- Pt2Rh3Ir2 (P-1): HSE calculated band gap E_g 0.0 eV
- 4Hb-tantalum(IV) selenide (P6_3/mmc), Sc_{Ta} defect (site 1 of 2), 1 out of 16: r²SCAN (remark: doubtful: the cells may differ in a second way, such as a distortion that only some of them made, so their differences needn't come from the stated change) mean density of states in a window of roughly ±0.4 eV centred on E_F 0.473 states/eV per atom
- Pd6Pt2V (Fmmm), (1 0 0) facet, film 3.8 angstroms in thickness: MS-PBEl (remark: doubtful) mean density of states in a window of roughly ±0.2 eV centred on E_F 1.029 states/eV per atom
- TeSe2, Ga_{Te} defect in a sheet, 1 out of 16: r²SCAN E_vac − E_F 5.8 eV
- Zn8Cu (I4/mmm), (1 0 0) facet, film 8.0 angstroms in thickness: HSE12s calculated band gap E_g 0.0 eV
- YAlO3 (Pnma), H substituting for O (5-fold site), 8.33% H: revTPSS total spin magnetic moment of the cell 1 μB, largest on-site spin moment 0.233 μB
- CdInBr3 (Pnma), S_{Br} defect (2-fold site), 1 out of 24: r²SCAN (remark: doubtful) calculated largest energy gap near the Fermi level 1.286 eV
- GeAs2, neutral Ge-on-As antisite (site 4 of 4) in a sheet, 48-atom cell: HISS CBM depth below vacuum 4.7 eV
- Sc2In3GaN6 (C2/m), (100) surface, 9.6 Å film: r²SCAN calculated band gap E_g 0.0 eV
- Zn3Se2Te (P3m1), neutral Se-on-Te antisite, 24-atom cell: r²SCAN average outward breathing displacement of the defect's nearest neighbours -0.121 Å, largest displacement magnitude among host-lattice atoms 0.139 Å
- Al2CuPt2MnTi2 (P-4m2), Ge_{Al} defect, 1 out of 8: rev-vdW-DF2 mean density of states in a window of roughly ±0.4 eV centred on E_F 0.589 states/eV per atom
- Ru5Pt2 (Immm), (010) surface, 5.7 Å film: r²SCAN E_vac − E_F 5.0 eV
- Zn3Ir3Mg2 (Amm2), (0 1 0) facet, film 17.8 angstroms in thickness: r²SCAN calculated band gap E_g 0.0 eV
- PtSi2 (Pnnm): rev-vdW-DF2 (remark: doubtful: the k-mesh, or the interpolation on it, may be too coarse) mean density of states in a window of roughly ±0.4 eV centred on E_F 0.318 states/eV per atom
- Rh3W (P6_3/mmc): r²SCAN length of lattice vector a 5.465 Å, length of lattice vector c 4.342 Å [experiment: a = 5.453, c = 4.35 Å (MgCd3 type, ordered by annealing at 1200 C, X-ray diffraction)]
- Zr2Mo3Si4 (P21/c), (010) surface, 13.4 Å film: HSE (remark: doubtful: it includes the strain energy of another functional's geometry) surface energy γ 2.4 J m-2
- Ca6VO8 (I4/mmm), neutral Ca interstitial, 30-atom cell, from the pure elements: OFR2 (remark: doubtful: it includes the strain energy of another functional's geometry) E_f -2.2 eV
- MoW3S6Se2 (P-6m2), neutral v_{S} defect (site 2 of 3), 36-site supercell: HSE calculated largest energy gap near the Fermi level 0.503 eV, calculated occupied-unoccupied gap 0.503 eV
- GaAl5PAs5 (R3): HSE calculated largest energy gap near the Fermi level 2.262 eV, calculated occupied-unoccupied gap 2.262 eV
- MgBaAsH (P3m1): HSE average volume per atom 22 Å3/atom
- zirconium orthogermanate (C2/c), Mn_{Zr} defect, 1 out of 4: r²SCAN total spin magnetic moment of the cell 2.999 μB, largest on-site spin moment 3.005 μB
- Hf3BaN4 (P6_3/mmc), Cl_{N} defect (3-fold site), 1 out of 24: r²SCAN mean density of states in a window of roughly ±0.4 eV centred on E_F 0.267 states/eV per atom
- Ru4Ir4Ni (I4/mmm), (001) surface, 7.5 Å film: HSE (remark: doubtful: it includes the strain energy of another functional's geometry) surface energy γ 3.3 J m-2
- La2Mg (Cmcm), (0 0 1) facet, film 5.7 angstroms in thickness: HSE12s (remark: doubtful: the cells may differ in a second way, such as a distortion that only some of them made, so their differences needn't come from the stated change) mean density of states in a window of roughly ±0.2 eV centred on E_F 1.108 states/eV per atom